Simulation summary

Task: estimate the DFT-HSE06 result for BaPdGaSi2 in I4mm.
Answer: ΔEf -0.54 eV/atom

Experiment gives TiAl (γ, P4/mmm) a formation enthalpy of -75.32 kJ/mol (300 K).
Task: estimate the AM05 result for TiAl in Cm, monoclinic (remark: doubtful: it includes the strain energy of another functional's geometry).
Answer: ΔEf -0.32 eV/atom

Q: What does DFT (LDA) give for MgAuIn in F-43m, cubic?
A: The ΔEf is -0.44 eV/atom.

Q: What does DFT (LDA) give for Sn3Pb5 in P-43m?
A: The ΔEf is 0.15 eV/atom.

Task: estimate the DFT (LDA) result for Cs3Ag3P2 in R-3m.
Answer: ΔEf -0.35 eV/atom

Q: What does DFT-PBEsol give for ordered Ba0.5Ca0.5Te in P4/mmm, tetragonal?
A: The ΔEf is -1.64 eV/atom.

Task: estimate the AM05 result for WMo3C4 in P-6m2.
Answer: ΔEf -0.22 eV/atom

Q: What does DFT-HSE06 give for ordered Sn0.375Ge0.375Si0.25 in P3m1, trigonal?
A: The ΔEf is 0.10 eV/atom.

Task: estimate the DFT (LDA) result for CsAuPbTe2 in Cmme.
Answer: ΔEf -0.44 eV/atom

Q: What does PBEsol+D3(BJ) give for Cu2InGaSe4 in I-42m, tetragonal (remark: doubtful: it includes the strain energy of another functional's geometry)?
A: The ΔEf is -0.36 eV/atom.

Task: estimate the DFT-r2SCAN result for Mg2Ag2Ga2Se3S3 in P1.
Answer: ΔEf -0.89 eV/atom

Q: What does DFT-HSE06 give for CaAgMgSi2 in I-4m2?
A: The ΔEf is -0.33 eV/atom.

Task: estimate the DFT-r2SCAN result for YPd2As2 in P-3m1, trigonal.
Answer: ΔEf -0.89 eV/atom

Q: What does DFT-HSE06 give for Ga5NPAs3 in Cm, monoclinic?
A: The ΔEf is -0.35 eV/atom.

Q: What does SCAN give for Ti2GaSb3 in P-4m2, tetragonal (remark: doubtful: it includes the strain energy of another functional's geometry)?
A: The ΔEf is -0.43 eV/atom.

Task: estimate the MS1 result for ZrMnPt in P4/nmm, tetragonal (remark: not the ground state).
Answer: ΔEf -0.54 eV/atom

Task: estimate the DFT-r2SCAN result for MnCrAlB2 in C2/m.
Answer: ΔEf -0.39 eV/atom

Q: What does DFT-r2SCAN give for NaLiCo2O4 in R-3m, rhombohedral (2 + 2 superlattice)?
A: The ΔEf is -1.67 eV/atom.

Q: What does PET-OMat-S (machine-learned potential) give for Li2BaCaBi2 in P-3m1, trigonal?
A: The ΔEf is -0.81 eV/atom.

Q: What does PET-OMat-S+D3(BJ) (machine-learned potential) give for Na2ThBr3Cl3 in P31m, trigonal?
A: The ΔEf is -2.11 eV/atom.

Task: estimate the DFT-r2SCAN result for FeNi4 in I4/m, tetragonal.
Answer: ΔEf -0.06 eV/atom

Q: What does DFT-PBEsol give for HfW2NbSi4 in Pmm2, orthorhombic?
A: The ΔEf is -0.27 eV/atom.

Task: estimate the r2SCAN+SOC result for BeZn3STe3 in R3m.
Answer: ΔEf -0.58 eV/atom

Task: estimate the rVV10 result for Pt3S4Se2 in P3m1, trigonal.
Answer: ΔEf -0.42 eV/atom